Formula  Symmetry  Theory  Remark  Net moment [μB/atom]
Cu8HfS12Sn3  P1  B3LYP  -  0.00
Cs2S2 (dicesium disulfide)  Immm  r2SCAN+rVV10  -  0.00
CLu4Pb2  I4/mmm  r2SCAN  -  0.00
ordered Cd0.5Zn0.5Te  P-4m2  r2SCAN+rVV10  -  0.00
ordered ScSe0.2S0.8  R-3m  r2SCAN+rVV10  -  0.00
orthorhombic stannous selenide  Pnma  vdW-DF3-opt2  -  0.00
HgSnBi2  Pmmn  r2SCAN+rVV10  -  0.00
ClCuSeTe  P2_1/c  r2SCAN+rVV10  -  0.00
ordered Mg0.4375Hg0.0625Zn0.5SiAs2  I-4  r2SCANh  -  0.00
B4Ba4CaLiO28Si8  Fmm2  PBEsol  the magnetic order is undecided  0.02
BiSi11Y20  Amm2  r2SCAN  -  0.00
AgBi2Pm  P4/nmm  r2SCAN+rVV10  4f moments left out  0.00
Mo2O3 (dimolybdenum trioxide)  R-3c  r2SCANh  -  0.00
As6Ca5In2  Pbam  r2SCAN  -  0.00
ScCo3C  Pm-3m  r2SCAN+rVV10  -  0.63
Ti6CN3  P21/m  r2SCAN  -  0.00
Hf2N3Y2  R-3m  r2SCAN  -  0.00
AuIn3Sr  I4mm  r2SCAN  -  0.00
Al31BiGe16S16  P2  r2SCANh  -  0.00
Pd3Si3Zr  Cmcm  r2SCAN  -  0.00
GePt2Y  Pnma  r2SCAN  -  0.00
PdSeTe  P3m1  r2SCAN+rVV10  -  0.00
AgCa2O6Ta  P2_1/m  r2SCAN  -  0.00
Hf2OZr  Cc  r2SCAN+rVV10  -  0.00